Simulation summary

| crystal | functional | remark | result |
|---|---|---|---|
| SrGeO3(11-1) deposited on YCuO2(10-10) | r²SCAN+rVV10 | - | work of separation 0.997 J/m²; shortest distance across 2.24 Å; interface dipole -0.700 eV |
| CoSi2(111) deposited on Cu(111) | r²SCAN+rVV10 | - | work of separation 3.15 J/m²; shortest distance across 2.20 Å; contact potential 0.296 eV |
| C2/m NbTe2(20-1) on P63mc CdS(11-20) | r²SCAN+rVV10 | this method failed a lab check: work of separation | work of separation 0.276 J/m² |
| LaTaO4(100) deposited on CoF2(100) | r²SCAN+rVV10 | - | work of separation 0.986 J/m²; shortest distance across 1.95 Å; interface dipole -0.878 eV |
| NdPdBi(100) deposited on BAsO4(100) | r²SCAN+rVV10 | - | work of separation 1.09 J/m²; shortest distance across 2.32 Å; interface dipole -1.72 eV |
| Ni2Si(001) deposited on CuInTe2(110) | r²SCAN+rVV10 | this method failed a lab check: work of separation | work of separation 1.59 J/m² |
| BiAlO3(11-20) deposited on K2Pt(110) | r²SCAN+rVV10 | - | work of separation 1.30 J/m²; shortest distance across 2.47 Å; interface dipole 1.48 eV |
| Al(110) deposited on PtSn(10-11), coincidence cell 3 | r²SCAN+rVV10 | - | work of separation 3.14 J/m²; shortest distance across 2.43 Å; contact potential -0.852 eV |
| Ni2Si(001) deposited on monoclinic MoO2(10-1) | r²SCAN+rVV10 | - | work of separation 2.17 J/m²; shortest distance across 1.63 Å; contact potential 0.201 eV |
| LaGaO3(001) deposited on CaMnO3(001) | r²SCAN+rVV10 | - | work of separation 3.25 J/m²; shortest distance across 1.88 Å; interface dipole 0.453 eV |
| Pd(111) deposited on Ba2PCl(0001) | r²SCAN+rVV10 | this method failed a lab check: work of separation | work of separation 0.846 J/m² |
| LaMg2(111) deposited on Hf(0001) | r²SCAN+rVV10 | - | work of separation 2.50 J/m²; shortest distance across 3.12 Å; contact potential -0.872 eV |
| I4/mcm Ta2Ni(211) on Fm-3m CoSi2(111) | r²SCAN+rVV10 | - | work of separation 4.67 J/m²; shortest distance across 2.35 Å; contact potential -0.959 eV |
| Mg2Si(110) deposited on Si(110), coincidence cell 3 | r²SCAN+rVV10 | - | work of separation 2.01 J/m²; shortest distance across 2.40 Å; interface dipole -1.16 eV |
| Ti3InN(100) deposited on GaSb(110) | r²SCAN+rVV10 | this method failed a lab check: work of separation | work of separation 1.92 J/m² |
| Pd5B2(100) deposited on Ge2Sb2Te5(0001) | r²SCAN+rVV10 | this method failed a lab check: work of separation | work of separation 1.50 J/m² |
| NbIr3(100) deposited on WC(10-10) | r²SCAN+rVV10 | - | work of separation 5.54 J/m²; shortest distance across 2.00 Å; contact potential -0.418 eV |
| YSe(100) deposited on InSb(100) | r²SCAN+rVV10 | this method failed a lab check: work of separation | work of separation 0.919 J/m² |
| P4/mmm TiAlN2(110) [rock salt (100)] on F-43m CdS(110), fit 2 | r²SCAN+rVV10 | this method failed a lab check: work of separation | work of separation 0.764 J/m² |
| P63/mmc Ta3AlC2(0001) on P-6m2 WC(10-11) | r²SCAN+rVV10 | - | work of separation 5.65 J/m²; shortest distance across 2.33 Å; contact potential 0.884 eV |
| Ag2O(110) deposited on SrTiO3(110) | r²SCAN+rVV10 | - | work of separation 0.978 J/m²; shortest distance across 2.21 Å; interface dipole -0.325 eV |
| Sc3InN(110) deposited on Bi2Al4O9(010) | r²SCAN+rVV10 | this method failed a lab check: work of separation | work of separation 2.84 J/m² |
| SiSe2(110) deposited on GaAs(100), coincidence cell 2 | r²SCAN+rVV10 | - | work of separation 0.266 J/m²; shortest distance across 2.90 Å; interface dipole -1.10 eV |
| Au(100) deposited on BaO(100) | r²SCAN+rVV10 | this method failed a lab check: work of separation | work of separation 0.754 J/m² |
| Pm-3m SrTl(110) on P-3m1 BaMg2As2(0001) | r²SCAN+rVV10 | this method failed a lab check: work of separation | work of separation 0.952 J/m² |
| F-43m SiC(110) on R-3m RbHoO2(10-14) | r²SCAN+rVV10 | - | work of separation 1.21 J/m²; shortest distance across 1.65 Å; interface dipole 3.75 eV |
| Fm-3m Co2MnSn(111) on P4/mbm YB4(100) | r²SCAN+rVV10 | - | work of separation 4.08 J/m²; shortest distance across 2.00 Å; contact potential 0.222 eV |
| Rb2PtCl6(110) deposited on CaO(100) | r²SCAN+rVV10 | - | work of separation 0.278 J/m²; shortest distance across 3.00 Å; interface dipole 0.929 eV |
| P42/mnm MoO2(100) on C2/m MgV2O6(001), fit 2 | r²SCAN+rVV10 | this method failed a lab check: work of separation | work of separation 0.598 J/m² |
| Ce(001) on KCl(001) (rock salt structure) | r²SCAN+rVV10 | this method failed a lab check: a work of adhesion's change between two substrates | work of separation 0.410 J/m²; work of adhesion (at most twice the metal's surface energy) 0.414 J/m²; contact angle 136 degrees |
| FeAs2(010) deposited on In2Si2O7(110) | r²SCAN+rVV10 | - | work of separation 0.681 J/m²; shortest distance across 1.85 Å; interface dipole -0.162 eV |
| R-3m RbLaO2(10-14) on P42/mnm SnO2(100) | r²SCAN+rVV10 | - | work of separation 0.481 J/m²; shortest distance across 2.78 Å; interface dipole -2.18 eV |